Q: What does r2SCAN+rVV10 give for the MgGd<sub>3</sub>O(111) surface [Pm-3m, No. 221]?
A: The surface energy σ is 1.07 J/m².

Q: What does DFT (r2SCAN) give for the Pd<sub>2</sub>Zr<sub>4</sub>N(111) surface [Fd-3m, No. 227]?
A: The surface energy σ is 2.00 J/m².